Calculated properties

Task: estimate the DFT-HSE06 result for BaCa$_3$Pd$_6$Cu$_2$ (space group R3m, #160).
Answer: calculated band gap 0.00 eV